Calculated properties

compound	case	theory	remark	thermochemical threshold at 0 K [eV]
electron-impact fragmentation of CF₃CF₂CH₃ gas into the cation CH₃CFCF₃⁺ and the atomic anion F⁻	parent molecule: 1,1,1,2,2-pentafluoropropane	r2SCAN-D4//ωB97X-D3(BJ)	not checked against measurements	10.18
gas-phase dissociative electron attachment e⁻ + TeH(SiMe3) → Te(SiMe3) + H⁻	-	CCSD(T)//ωB97X-D3(BJ)	not checked against measurements	2.02
gas-phase dissociative electron attachment e⁻ + n-C3F7I → CF3CFCF2I + F⁻	parent molecule: heptafluoro-1-iodopropane	PBE0-D3(BJ)//ωB97X-D3(BJ)	not checked against measurements	1.47
WO⁻ + H dissociation channel of electron attachment to an isolated W(O)H molecule	-	PBE0-D3(BJ)//ωB97X-D3(BJ)	not checked against measurements	1.81